Simulation summary

| Crystal | Symmetry | Case | Functional | Remark | Result | experiment |
|---|---|---|---|---|---|---|
| Ti2ZnSn | I4/mmm | - | r2SCAN+D3(BJ) | - | volume per atom 16.7 Å³/atom | - |
| BiAsSe3 | R3m, No. 160 | - | r2SCAN meta-GGA | - | orientationally averaged effective hole mass (harmonic average) 0.680 m₀ | - |
| Ti5WCo4 | P4/mmm, No. 123 | (110) facet, thickness t = 8.5 Å | HISS | doubtful: it includes the strain energy of another functional's geometry | surface energy γ 2.20 J m-2 | - |
| Ti5NbCo6 | C2/m | Cu substituting for Co (next to 5 Co, 2 Nb and 6 Ti), 1 in 12 | HSE06 hybrid DFT | - | N(E) within ~0.4 eV of EF 0.434 states/eV per atom | - |
| chalcopyrite-type CuPN2 | - | Se_N, 1 of 20 replaced | r2SCAN+rVV10 | doubtful | calculated largest energy gap near the Fermi level 0.833 eV | - |
| Au4InSnSb2 | I4/mmm, No. 139 | Ag_Au (next to 2 In, 2 Sb and 2 Sn), 1 of 16 replaced | GGA-PBEsol | - | N(E) within ~0.4 eV of EF 0.473 states/eV per atom | - |
| Ni5Au | Cmmm, No. 65 | - | r2SCAN meta-GGA | doubtful | bulk modulus B0 194 GPa | - |
| CoSnF6 | R-3 | Mn substituting for Co, 1 in 4 | HSE06 hybrid DFT | doubtful: it includes the strain energy of another functional's geometry | substitutional energy -1.15 eV | - |
| GdGaO3 | C2/m, No. 12 | - | ωB97X | - | largest atomic spin magnetic moment 6.829 μ_B | - |
| wurtzite GaP | P63mc, No. 186 | (11-20) facet, thickness t = 7.7 Å | HSE06@PBE | - | electron affinity (EA) 3.51 eV | GaP (cubic, F-43m): electron affinity = 4 eV |
| Ni5Sn3 | Cmmm, No. 65 | - | GGA-PBEsol | - | volume per atom 13.9 Å³/atom | - |
| ScAlO3 | - | (010) thin film, thickness: approx. 8 Å, indexing: ordered cell | HSE06 hybrid DFT | - | calculated smallest direct gap 5.029 eV | - |
| V5Cr3 | - | (110) film, about 8 Å thick, with Fe for the outermost Cr | r2SCAN meta-GGA | - | calculated energy gap 0.00 eV | - |
| Co16Al15W | Fm-3m, No. 225 | - | DFT-LDA | - | N(E) within ~0.4 eV of EF 0.664 states/eV per atom; largest atomic spin magnetic moment 0.001 μ_B | - |
| InSeS | P21/c, No. 14 | V_Se[0], 24-atom supercell | AM05 | - | calculated largest energy gap near the Fermi level 0.943 eV; calculated energy separation between the highest filled and lowest empty states 0.943 eV | - |
| Y3FeAl3Si2 | P-62m | Ni substituting for Si, 1 in 6 | r2SCAN meta-GGA | - | lattice parameter a 6.834 Å; c 4.178 Å; mean dopant–neighbour distance over the 9 closest atoms 2.828 Å; per-atom volume change ΔV/V0 -0.857 % | - |
| YTaN2 | R-3m, No. 166 | La_Y, 1 of 7 replaced | GGA-PBEsol | - | substitutional energy 1.17 eV | - |
| LaCoC2 | Cc, No. 9 | - | AM05 | doubtful: it includes the strain energy of another functional's geometry | E_f -0.28 eV/atom | - |
| La2Au | Pnma, No. 62 | - | HSE03 | - | N(E) within ~0.4 eV of EF 0.804 states/eV per atom | - |
| La2AgZn3Ga4 | P-4m2, No. 115 | V_Zn[0] (4-fold site), 30-atom supercell, referenced to the pure elements | PET-OMAD-S (machine-learned potential) | - | ΔEf 1.28 eV | - |
| CaLaYAg | P4mm | (110) surface, 7.7 Å film | GGA-PBEsol | - | WF 2.97 eV | - |
| CdZn2STe2 | C222, No. 21 | Te_Cd[0], 24-atom supercell, referenced to the pure elements | PET-MAD-S 1.6 (machine-learned potential) | - | ΔEf 2.40 eV | - |
| Y2Sc2In2O | I4/mmm, No. 139 | W_Sc, x_W = 25% | DFT-LDA | doubtful: the average over energy may be far from the value at the Fermi level itself, and can even change the other way | N(E) within ~0.4 eV of EF 0.654 states/eV per atom | - |
| In3Ga3Se4Te2 | Cm, No. 8 | free-standing 2D crystal, 2 monolayers | r2SCAN+D3(BJ) | - | average nearest-neighbor distance ⟨dNN⟩ 2.563 Å; out-of-plane distance between the outermost atoms 14.17 Å; average layer spacing d_avg 8.566 Å | - |